Calculated properties

Task: estimate the DD-r2SCANH with spin-orbit coupling result for GaZn2CuS4 (space group No. 17).
Answer: computed band gap 2.7 eV

Q: What does r2SCAN+U give for Li6CuV2O6F3 (space group P-1)?
A: The volume is 9 Å³/atom.